Formula; Space group; Functional; Remark; Formation enthalpy [eV/atom]
Zn5Pb2S5Te2; R3m, #160; DFT (PBEsol); -; -0.47
Zn2PBr; I-42d; DFT (r2SCAN); -; -0.61
Pb2IrBiO6; R-3; DFT (PBEsol); -; -1.02
LaSO; Cmce, #64; DFT (LDA); doubtful: it includes the strain energy of another functional's geometry; -2.88
AlCu2Rh; I4/mmm, #139; DFT (LDA); -; -0.33
CuMgP; P63mc, #186; SevenNet-l3i5 (machine-learned potential); -; -0.40
SnCdPAs; I212121, #24; DFT (r2SCAN); -; -0.19
BiSb3Se6; Cm, #8; DFT (LDA); doubtful: it includes the strain energy of another functional's geometry; -0.22
LaAgPt2Al2; Cccm; r²SCAN-L; -; -0.80
lanthanum gallate; P63/mmc, #194; DFT (r2SCAN); -; -2.82
W2BiAuO8; I-4, #82; DFT (r2SCAN); -; -1.72
Al6In2AgZn; Amm2, #38; DFT (r2SCAN); -; 0.09
As2Sb2S3Te3; R-3m, #166; rVV10; -; -0.07
LuAgSSe; R-3m; DFT (PBEsol); -; -1.18
Mo3GaC2; P63/mmc; DFT (PBEsol); -; -0.10
Ga3In3Co4Mn2; I4/mmm, #139; SevenNet-l3i5 (machine-learned potential); -; 0.01